Calculated properties

compound & space group & system & theory & remark & result \\
\hline
hexagonal Cr1 Pt3 & No. 194 & (0001)-oriented surface, 6.7 Å thick film & r2SCAN meta-GGA & - & surface energy 1.72 J m⁻² \\
trigonal C1 Ge3 Sn2 & No. 156 & N$_{C}$ center, substituted fraction x = 1/4 & rMS-RPBEl & - & mean density of states in a window of roughly ±0.4 eV centred on E$_F$ 0.172 states/eV per atom \\
trigonal Cl6 Hg1 Rb1 Tl1 & No. 149 & - & DFT (PBEsol) & - & stiffness matrix element C33 12.78 GPa; stiffness matrix element C44 5.59 GPa; Poisson's ratio (Voigt–Reuss–Hill average) 0.366; polycrystalline longitudinal elastic wave velocity v$_l$ 2.242 km s⁻¹; polycrystalline transverse sound velocity 1.031 km s⁻¹; Debye temperature from elastic constants 108.7 K \\
tetragonal Cr1 Pd3 Ti4 & No. 123 & - & r2SCAN meta-GGA & - & mean density of states in a window of roughly ±0.4 eV centred on E$_F$ 1.089 states/eV per atom \\
tetragonal Fe1 Rh2 S4 & No. 141 & neutral C$_{i}$ center, 28-atom cell, chemical potentials of the pure elements & r2SCAN meta-GGA & - & E$_{form}$ 2.24 eV \\
HfTi4MoN6 & C2/m & - & r2SCAN+D3(BJ)-ATM & - & mean density of states in a window of roughly ±0.4 eV centred on E$_F$ 0.393 states/eV per atom \\
orthorhombic Mo1 N3 Y1 & No. 26 & (010)-oriented surface, 11.8 Å thick film & r2SCAN meta-GGA & - & ionization energy 5.16 eV \\
tetragonal Hf1 O4 Sn1 & No. 119 & neutral V$_{Hf}$ center, calculated in a cell of 30 atoms & DD-r2SCANH & - & computed maximum gap around the Fermi energy 1.916 eV; computed highest occupied to lowest unoccupied eigenvalue gap 0.000 eV; net μ$_{spin}$ per cell 4 μ_B; highest spin magnetic moment among all atomic sites 0.753 μ_B \\
monoclinic C8 Si7 Ti1 & No. 8 & neutral V$_{C}$ center (site 4 of 8), 32-atom cell, chemical potentials of the pure elements & DFT-LDA & doubtful: it includes the strain energy of another functional's geometry & E$_{form}$ 3.65 eV \\
hexagonal Ag1 Al1 Co2 & No. 187 & (11$\bar{2}$0)-oriented surface, 5.3 Å thick film & DFT (PBEsol) & - & net spin moment 0.60 Bohr magnetons per atom \\
monoclinic Pb3 Se2 Te1 & No. 10 & (110)-oriented surface, 11.4 Å thick film & DFT-LDA & - & electron affinity χ 4.24 eV \\
Sc2Cu2Sn & P4/mbm & - & PET-MAD-S 1.6 (machine-learned potential) & - & mean atomic volume 17.9 Å³ per atom \\
rhombohedral Cr1 Rb1 Se2 & No. 166 & (11$\bar{2}$0)-oriented surface, 5.7 Å thick film & r2SCAN meta-GGA & - & surface energy 0.51 J m⁻² \\
B2 CoAl & - & Pb$_{Co}$ center, substituted fraction x = 1/16 & DFT-LDA & - & mean density of states in a window of roughly ±0.4 eV centred on E$_F$ 0.590 states/eV per atom; spin polarization around the Fermi energy 4.73 %; net μ$_{spin}$ per cell 2.326 μ_B; highest spin magnetic moment among all atomic sites 0.192 μ_B \\
rhombohedral Al1 Mg1 Y4 Zn2 & No. 166 & - & PET-OMat-S (machine-learned potential) & - & arithmetic mean of the Voigt and Reuss shear moduli 29.04 GPa; VRH-averaged elastic modulus E 73.29 GPa; stiffness matrix element C11 102.1 GPa; stiffness matrix element C12 32.18 GPa; stiffness matrix element C13 20.34 GPa; stiffness matrix element C33 112.2 GPa \\
Ga2 In1 Te3 & - & neutral Ga$_{Te}$ center (site 6 of 6) in a sheet, 36-atom cell, chemical potentials of the pure elements & DFT (PBEsol) & - & E$_{form}$ 2.70 eV \\
HfZr2Pt4Sb4 & I-42m & neutral Hf interstitial, 33-atom cell & HSE06 hybrid DFT & - & computed maximum gap around the Fermi energy 0.944 eV; computed highest occupied to lowest unoccupied eigenvalue gap 0.000 eV \\
Sc8P3S4O & R-3m & I substituting for S (site 1 of 2), 1 in 8 & HSE06 hybrid DFT & - & mean density of states in a window of roughly ±0.4 eV centred on E$_F$ 0.331 states/eV per atom \\
rhombohedral B2 P1 Sb1 & No. 160 & Si$_{P}$ center (site 2 of 2), substituted fraction x = 1/18 & SOGGA & doubtful: it includes the strain energy of another functional's geometry & substitution energy E$_{sub}$ 0.27 eV \\
BiSbSeTe2 & Cm & Sn substituting for Bi (next to 3 Se and 3 Te), 1 in 6 & r2SCAN+D3(BJ) & - & unit cell dimension a 7.350 Å; lattice parameter b 4.242 Å; lattice parameter c 20.27 Å; average nearest-neighbor distance at the 6-coordinate dopant site 2.990 Å; per-atom volume change ΔV/V$_0$ -1.092 % \\
trigonal N1 O1 Ti6 & No. 163 & (10$\bar{1}$1)-oriented surface, 8.0 Å thick film & DFT-LDA & doubtful: it includes the strain energy of another functional's geometry & surface energy 2.66 J m⁻² \\
Nb3Se2 & I4/mmm & - & rVV10 & - & mean density of states in a window of roughly ±0.2 eV centred on E$_F$ 0.454 states/eV per atom \\
In5Bi2Te & Fmm2 & neutral In vacancy (next to 4 In and 1 Te), 32-atom cell & r2SCAN meta-GGA & - & average outward displacement of the defect's nearest neighbors -0.095 Å; maximum host-atom displacement 0.262 Å \\
orthorhombic As2 S1 Ti5 & No. 55 & (010)-oriented surface, 15.1 Å thick film & rMS-RPBEl & doubtful: it includes the strain energy of another functional's geometry & surface energy 1.93 J m⁻² \\
Zr3O2 & R-3c & - & r2SCAN meta-GGA & - & unit cell dimension a 5.604 Å; lattice parameter c 15.86 Å; ρ 7.061 g/cm³; nearest-neighbor distance averaged over all atoms 2.257 Å; minimum nearest-neighbour distance 2.257 Å \\
paramontroseite VO2 & Pnma & Rh substituting for V, 1 in 8 & r2SCAN meta-GGA & - & mean density of states in a window of roughly ±0.4 eV centred on E$_F$ 0.334 states/eV per atom; spin polarization around the Fermi energy 97.47 %; net μ$_{spin}$ per cell 6 μ_B; highest spin magnetic moment among all atomic sites 1.010 μ_B \\
Ca2Cu2Ga & C2/c & (010) surface, 11.1 Å film & DFT (PBEsol) & - & WF 3.15 eV \\
Mo2V2S5Se3 & P1 & Sc substituting for Mo (next to 3 S and 3 Se), 1 in 4 & r2SCAN+D3(BJ)-ATM & doubtful: the cells may be in different spin or electronic states, so their differences needn't come from the stated change & mean density of states in a window of roughly ±0.4 eV centred on E$_F$ 0.420 states/eV per atom \\
tetragonal Mo4 Ta1 W5 & No. 123 & (110)-oriented surface, 4.5 Å thick film & r2SCAN+rVV10+SOC & doubtful: it includes the strain energy of another functional's geometry & surface energy 3.50 J m⁻² \\
trigonal Ba1 Fe1 H8 Mg2 & No. 164 & (10$\bar{1}$0)-oriented surface, 7.8 Å thick film & HSE06 hybrid DFT & - & slab thickness d between the centres of the outermost atoms 6.681 Å; minimum nearest-neighbour distance 1.573 Å \\
Au & Im-3m & - & HSE06 hybrid DFT & - & mean density of states in a window of roughly ±0.4 eV centred on E$_F$ 0.232 states/eV per atom \\
Pb5S2SeTe2 & Imm2 & (010) surface, 12.4 Å film & mTASK & - & electron affinity χ 2.15 eV \\